Simulation summary

Crystal & Space group & Theory & Remark & Position of the strongest Raman peak above 50 cm⁻¹ [cm^-1] \\
\hline
SrLaVO5 & P21/c & r²SCAN & with a line 68% as strong at 341 cm⁻¹ & 928 \\
ScSiTe3 & No. 148 & r2SCAN+rVV10 & with a line 80% as strong at 114 cm⁻¹ & 146 \\